Crystal	Symmetry	Functional	Mean distance from the Te site to its 3 nearest neighbours [Å]
SnReTe₄	C2/m	r2SCAN+rVV10	2.846
Cu₂VTe₃Se	Cm	r2SCAN+D3(BJ)	2.539
MoPt3Te8	C2/m	r2SCAN+rVV10	2.709
Ti2ZrMoTe8	P2/m	rVV10	2.833